Simulation summary

a Bi2Te3/MoS2 heterobilayer was studied in r2SCAN+rVV10 with HSE06 band edges, where its barrier height for electrons going from MoS2 to Bi2Te3 equals -1.024 eV.
Within r2SCAN+rVV10 with HSE06 band edges, PbI2 on BiOI is found to have a barrier height for electrons going from BiOI to PbI2 of 0.525 eV.
Within r2SCAN+rVV10 with HSE06 band edges, a BiTeBr/WSi2N4 heterobilayer (remark: unreliable, as it has next to no gap) is found to have a barrier height for electrons going from WSi2N4 to BiTeBr of -2.750 eV.
Within r2SCAN+rVV10 with HSE06 band edges, PtSe2 on Bi2Te2Se is found to have a barrier height for electrons going from Bi2Te2Se to PtSe2 of 1.035 eV.
Within r2SCAN+rVV10 with HSE06 band edges, a Bi2Se3/phosphorene heterobilayer (remark: unreliable, as it has next to no gap) is found to have a barrier height for electrons going from phosphorene to Bi2Se3 of -1.619 eV.
Within r2SCAN+rVV10 with HSE06 band edges, HfSe2 on BiClTe is found to have a barrier height for electrons going from BiClTe to HfSe2 of -0.178 eV.
a PbBi2Te4/HfS3 heterobilayer was studied in r2SCAN+rVV10 with HSE06 band edges, where its barrier height for electrons going from HfS3 to PbBi2Te4 equals -0.450 eV.
PbFI on PbI2 was studied in r2SCAN+rVV10 with HSE06 band edges, where its barrier height for electrons going from PbI2 to PbFI equals 0.138 eV.